First-principles data

Task: estimate the PBEsol result for rhombohedral HgN<sub>3</sub>NaO<sub>6</sub> (R3).
Answer: E<sub>form</sub> -0.54 eV/atom

Q: What does SevenNet-l3i5 (machine-learned potential) give for rhombohedral Cl<sub>3</sub>CsIn (R-3)?
A: The E<sub>form</sub> is -1.51 eV/atom.

Task: estimate the PET-OMat-S (machine-learned potential) result for tetragonal Co<sub>3</sub>Sb<sub>4</sub>Sr<sub>2</sub> (P-4m2).
Answer: E<sub>form</sub> -0.39 eV/atom

Task: estimate the r2SCAN result for CsTaBr3 (P63/mmc).
Answer: E<sub>form</sub> -1.22 eV/atom

Task: estimate the PBEsol result for Mg3Y3PtAuAl (P-6).
Answer: E<sub>form</sub> -0.65 eV/atom

Task: estimate the SCAN+rVV10 result for orthorhombic Cd<sub>8</sub>SeTe<sub>7</sub> (Pmm2).
Answer: E<sub>form</sub> -0.46 eV/atom

Q: What does LDA give for tetragonal Cu<sub>9</sub>Ga<sub>2</sub>Zn (P4/mmm)?
A: The E<sub>form</sub> is -0.10 eV/atom.

Task: estimate the MS-B86bl result for rhombohedral BiNiO<sub>3</sub> (R3m) (remark: doubtful: it includes the strain energy of another functional's geometry).
Answer: E<sub>form</sub> -0.82 eV/atom

Q: What does AM05 give for triclinic Mg<sub>3</sub>O<sub>12</sub>Si<sub>2</sub>Sn<sub>2</sub>Zn (P1) (remark: doubtful: it includes the strain energy of another functional's geometry)?
A: The E<sub>form</sub> is -2.18 eV/atom.

Q: What does mBEEF give for orthorhombic InNi<sub>4</sub> (Immm) (moments aligned ferromagnetically) (remark: doubtful: it includes the strain energy of another functional's geometry)?
A: The E<sub>form</sub> is 0.02 eV/atom.

Q: What does r2SCAN-L give for tetragonal Al<sub>2</sub>Ga<sub>2</sub>Sc (I4/mmm)?
A: The E<sub>form</sub> is -0.24 eV/atom.

Task: estimate the PET-OMat-S (machine-learned potential) result for Pd2Ga3 (P63/mmc).
Answer: E<sub>form</sub> -0.43 eV/atom